Calculated properties

1. B1 InN: r2SCAN a 4.655 angstrom
2. F6 Fe1 Fr3 in Fm-3m, no. 225: HSE06 a 9.702 angstrom, mass per unit volume 6.102 g/cc, average nearest-neighbor distance 2.346 angstrom, shortest interatomic contact 1.947 angstrom